First-principles data

1. HgTl2SnBr4 in C2/m, no. 12: PET-MAD-S 1.6 (machine-learned potential) mean atomic volume 33.8 A^3/atom
2. Mo2CGe in R3m, no. 160: hybrid DFT (HSE06) (remark: doubtful: it includes the strain energy of another functional's geometry) enthalpy of formation -0.02 eV per atom